Task: estimate the transition-state theory on rev-vdW-DF2//r2SCAN+rVV10 result for the reaction Ru(tmm)(CO)3 → Ru(CO)3* + tmm* (Ru(tmm)(CO)3 = tricarbonyl(trimethylenemethane)ruthenium) at a full inhibitor layer of 2,2,6,6-tetramethyl-3,5-heptanedione (enol) (bound by Hthd → C11H19O2* + ½ H2; 1.3 per nm²) on clean (111) surface of copper (1.48 nm² supercell, gas pressure 10 Pa) (remark: not checked against measurements; a higher saddle may lie on the way; from a constrained structure, not a true saddle; the inhibitors move aside, over an unknown barrier; the product can fall back, so it assumes a further step that takes 1 s; the top may be a constrained point on the way into the layer; with estimated vibrations).
Answer: log10 of the net rate per site in s⁻¹ at 150 °C, ignoring competing reactions -6.0 and log10 of the net rate per site in s⁻¹ at 250 °C, ignoring competing reactions -7.0

Q: What does transition-state theory on HSE06-D3(BJ)//r2SCAN+rVV10 give for the reaction C2H3O2* + HCl → AcOH + Cl* at a full inhibitor layer of acetic acid (bound by AcOH + OH* → C2H3O2* + H2O; 0.7 per nm²) on SiOCH model surface of methylated a-SiO2 (2.8 Si-CH3/nm², 1.4 OH/nm²) (1.45 nm² supercell, gas pressure 10 Pa) (remark: r2SCAN+rVV10 missed its lab check on layers' densities and losses; a higher saddle may lie on the way; one patch of a glass that a learned potential made; the saddle covers only part of the step; the slab may have a lower form)?
A: The log10 of the net rate per site in s⁻¹ at 150 °C, ignoring competing reactions is -4.7, the log10 of the net rate per site in s⁻¹ at 250 °C, ignoring competing reactions is -3.7, the log10 of the net rate per site in s⁻¹ at 350 °C, ignoring competing reactions is -3.1 and the log10 of the net rate per site in s⁻¹ at 450 °C, ignoring competing reactions is -2.6.